Computed values

a-AlOF, ligand transfer F* + BCl3 → Cl* + BFCl2, which hands Cl to a top Al atom (originally bonded to 4 F and 2 O), 1.39 nm² cell | RPBE//r²SCAN+rVV10 (remark: r2SCAN+rVV10 missed its lab check on barriers; a lower path may exist; much of the barrier may be the way back from a partly reacted state; one site of one small amorphous model; the barrier may be largely the molecule's release from another site; the starting site has a lower form; this method's largest rise lies between other states) | activation energy Ea, referenced to the adsorbed state: 0.10 eV | transition-state energy vs. reactants at infinite separation: 0.80 eV | reverse reaction barrier with the products still adsorbed: 0.77 eV | overall energy barrier, desorption included (largest energy rise from any state to any later state): 0.96 eV
AlN(10-10) passivated with NH2 on Al and H on N, one on each top-layer atom, reaction N-H* + HfCl4 → N-HfCl3* + HCl (first ligand exchange), 0.93 nm² cell | transition-state theory on rev-vdW-DF2//r²SCAN+rVV10 (remark: r2SCAN+rVV10 missed its lab check on barriers; other bonds change too; the products lie above the transition state) | log₁₀ of the first-order rate constant for reaction from the adsorbed state, in s⁻¹, at 100 °C: 2.7 | log₁₀ of the first-order rate constant for reaction from the adsorbed state, in s⁻¹, at 200 °C: 4.7 | log₁₀ of the first-order rate constant for reaction from the adsorbed state, in s⁻¹, at 300 °C: 6.1 | log₁₀ of the first-order rate constant for reaction from the adsorbed state, in s⁻¹, at 400 °C: 7.0
non-crystalline Al2O3 with 7.2 surface OH groups per square nanometer, reaction [CH3S]* + MoO2Cl2 → Cl* + [CH3S]MoO2Cl at a full inhibitor layer of methanethiol (bound by MeSH + OH* → CH3S* + H2O; 4.5 per nm²), less one molecule per cell,, 1.11 nm² cell, gas at 10 Pa | transition-state theory on HSE06-D3(BJ)//r²SCAN+rVV10 (remark: not checked against measurements; one patch of a glass that a learned potential made; the slab has a lower form; with estimated vibrations) | log10(r_net / s⁻¹) per site at 250 °C, competing reactions neglected: 1.8 | log10(r_net / s⁻¹) per site at 400 °C, competing reactions neglected: 1.8 | log10(r_net / s⁻¹) per site at 550 °C, competing reactions neglected: 1.2
clean TiN(100) slab, intact adsorbed EtOH, coverage 0.86 per nm² | r²SCAN on r²SCAN+rVV10 geometries | work function Φ of the adsorbate/substrate system: 2.33 eV
non-crystalline TiO2 with 4.1 surface OH groups per square nanometer, reaction O-H* + HfCp(OMe)3 → O-Hf(C5H5)(OMe)2* + MeOH (HfCp(OMe)3 = (cyclopentadienyl)trimethoxohafnium), 1.46 nm² cell | HSE06-D3(BJ)//r²SCAN+rVV10 (remark: r2SCAN+rVV10 missed its lab check on barriers; one patch of a glass that a learned potential made) | activation energy Ea referenced to the adsorbed state: 0.43 eV | ETS − E(separated reactants): -1.82 eV
free pair of neutral bromine and rubidium atoms, lowest electronic state found, relative to the separate atoms | scalar-relativistic ωB97M-V (remark: not checked against measurements) | interaction energy ΔE_int at 1.3 Å: 57.59 eV | interaction energy ΔE_int at 1.4 Å: 40.56 eV | interaction energy ΔE_int at 1.5 Å: 29.25 eV | interaction energy ΔE_int at 1.6 Å: 20.86 eV | interaction energy ΔE_int at 1.8 Å: 9.203 eV | interaction energy ΔE_int at 2 Å: 2.697 eV
titanium-doped Hf0.5Zr0.5O2, antipolar orthorhombic phase (Pbca), dopant concentration 18.8% of cation sites, stress-free, one quasi-random Hf13Zr13Ti6O64 cell | HSE06 on r²SCAN+rVV10 geometries (remark: not checked against measurements) | energy relative to the polar orthorhombic Pca2_1 phase: 6.9 meV per formula unit
Si(100)-2×1 surface saturated with H–Si–Si–OH dimers, all oriented the same way within a row, C atom (in C2H4; bonded to 2 H and C, and to Si of the surface; one of 2 alike) of reacted C2H4 (inserted into a surface Si-Si bond), coverage 0.85 per nm² | r²SCAN ΔSCF on r²SCAN+rVV10 geometries (remark: other products may be lower) | C 1s core-level binding energy (CLBE, from the surface's pre-adsorption vacuum level, aligned to one measured peak): 288.57 eV
surface reaction CH3N(CH)CH2_ads → CH3N(C)CH2_ads + H_ads on single-crystal Mo(110) | rev-vdW-DF2 (remark: not checked against measurements) | reaction energy with each species adsorbed separately: -0.37 eV
inward diffusion of N at the Rh(111) surface, 1.8 N atoms/nm², from its most stable site up to 2.15 Å deep to that 2.15 to 4.3 Å deep | r²SCAN+rVV10 on rescaled rev-vdW-DF2 geometries (remark: the slab may have a lower magnetic state) | ZPE-uncorrected overall barrier: 2.74 eV
amorphous In-Ga-Zn oxide (In:Ga:Zn = 4:2:3), O atom (neighbours Zn at 1.80 Å (which has 3 O), In at 2.07 Å (6 O), In at 2.14 Å (6 O)), defect-free, quenched sample 1, 1 eV broadening, energy scale calibrated to ZnO's measured peak | r²SCAN with a full core hole (remark: not checked against measurements; a learned potential made the glass) | O K-edge XANES peak height (absolute cross section, peak 1 of 3): 1.26 Mb | oxygen K-edge photoabsorption cross section at peak 2 of 3: 0.55 Mb | σ_peak (O K-edge XAS, peak 3 of 3): 0.58 Mb
amorphous gallium zinc oxide with an atomic Ga:Zn ratio of 1:1, O atom (neighbours Ga at 1.83 Å (which has 4 O), Zn at 2.00 Å (4 O), Zn at 2.04 Å (4 O), Ga at 2.21 Å (4 O); 3.37 Å from the defect) at an O vacancy (charge +1; the missing O was bonded to 2 Ga and 1 Zn; nearest metals Ga at 1.8 Å, Zn at 2.0 Å, Ga at 2.7 Å, Ga at 3.5 Å and Ga at 3.6 Å) | HSE06 on r²SCAN geometries (remark: a learned potential made the glass; this form is never the stable one in HSE06) | s-channel spin population in the atom's projector augmented-wave sphere: 0.005 electrons | on-site p spin magnetisation within the PAW radius: 0.037 electrons